Calculated properties

With r²SCAN, we obtain for K2Ni3O4 (C2/c) a net magnetic moment μ of 0.0 Bohr magnetons per atom.
Calculations on PdPtNi6 (P4/mmm) with optB88-vdW yield a net magnetic moment μ of 0.6 Bohr magnetons per atom.
With revTPSS, we obtain for VMoN2 (P4/mmm) (at 3 GPa) (remark: doubtful) a net magnetic moment μ of 0.1 Bohr magnetons per atom.
With revPBE, we obtain for LaYCr2O6 (R3) (+2% uniaxial strain along [0001]) a net magnetic moment μ of 0.0 Bohr magnetons per atom.
With PBE+U, we obtain for CsCrTa2O7 (Pmc21) a net magnetic moment μ of 0.3 Bohr magnetons per atom.
Calculations on Sr3CdFe2O6 (C2/m) (-0.8% biaxial strain in the (100) plane) with PW91 yield a net magnetic moment μ of 0.6 Bohr magnetons per atom.
Calculations on Sr2RuNbO6 (I4/m) (-3% uniaxial strain along [110], other dimensions held) with PBEsol yield a net magnetic moment μ of 0.1 Bohr magnetons per atom.
Calculations on CoAu2Ag (Pmm2) (+0.5% biaxial strain in the (001) plane) with LDA yield a net magnetic moment μ of 0.4 Bohr magnetons per atom.
With PBE, we obtain for Cd2Re2O7 (Fd-3m) a net magnetic moment μ of 0.1 Bohr magnetons per atom.
Calculations on CdMnTe2 (Cm) with LDA (VWN) yield a net magnetic moment μ of 0.0 Bohr magnetons per atom.
Calculations on HoPtBi (P42/mmc) with PBEsol yield a net magnetic moment μ of 1.2 Bohr magnetons per atom.
With optB88-vdW, we obtain for MnP (P63/mmc) (remark: not the ground state) a net magnetic moment μ of 0.9 Bohr magnetons per atom. Experimentally, MnP (B31, Pnma) has a saturation moment per atom of 0.6 μB (2S per Mn from saturation magnetization).
Calculations on CdCl2-type CoCl2 (R-3m) with revPBE+U yield a net magnetic moment μ of 1.0 Bohr magnetons per atom.
With PBE, we obtain for Sr2Ca2Fe4Ge3 (Cmcm) a net magnetic moment μ of 0.7 Bohr magnetons per atom.
With r²SCAN, we obtain for Co2NiCu (Imm2) (+3.6% shear strain between [100] and [010]) a net magnetic moment μ of 1.1 Bohr magnetons per atom.
With r²SCAN, we obtain for Mg7V (Fm-3m) (remark: not the ground state) a net magnetic moment μ of 0.4 Bohr magnetons per atom.
With r²SCAN, we obtain for CoZn2O3 (Cm) a net magnetic moment μ of 0.0 Bohr magnetons per atom.
Calculations on RuFe2Ni (P4/mmm) with PBE yield a net magnetic moment μ of 1.3 Bohr magnetons per atom.
With WC, we obtain for RuPbGeTaO6 (F-43m) a net magnetic moment μ of 0.1 Bohr magnetons per atom.
With PBE+U, we obtain for SrMn2B2O6 (I-42m) a net magnetic moment μ of 0.0 Bohr magnetons per atom.
Calculations on ZrMo3Fe3Ge6 (Cmm2) with rev-vdW-DF2 (remark: not the ground state) yield a net magnetic moment μ of 0.5 Bohr magnetons per atom.
With LAK, we obtain for VTaO4 (I-4m2) (-2% biaxial strain in the (110) plane) a net magnetic moment μ of 0.3 Bohr magnetons per atom.
With LDA (VWN), we obtain for Pt3Fe (P4/mmm) (+2.4% biaxial strain in the (001) plane) a net magnetic moment μ of 0.0 Bohr magnetons per atom. As measured, unstrained Pt3Fe (disordered fcc, Fm-3m) has a saturation moment per atom of 1 μB (disordered by cold working, low temperature).
With PBEsol, we obtain for melilite-type Ba2CoSi2O7 (+3% shear strain between [110] and [001]) a net magnetic moment μ of 0.2 Bohr magnetons per atom.